First-principles data

Task: estimate the r2SCAN result for orthorhombic ordered W<sub>0.25</sub>Mo<sub>0.75</sub>B in Imm2.
Answer: average W Bader charge 0.81 e, average Mo Bader charge 0.75 e and average B Bader charge -0.77 e